Calculated properties

orthorhombic Pt5Cd3 [Cmmm, orthorhombic]; r²SCAN; net magnetization 0.00 μ_B/atom